amorphous HfO<sub>2</sub> film surface with an areal OH density of 6.7/nm², tris(methylcyclopentadienyl)yttrium adsorbed on a full inhibitor layer of butanethiol (bound by BuSH + OH* → C4H9S* + H2O; 3.3 per nm²), 1.19 nm² cell, gas at 10 Pa
functional: transition-state theory on ωB97M-V//r²SCAN+rVV10
remark: not checked against measurements; crowded by its periodic images; one patch of a glass that a learned potential made; with estimated vibrations
log10(equilibrium coverage) of the molecularly adsorbed species at 250 °C, as a fraction of sites and with reactions neglected: -4.5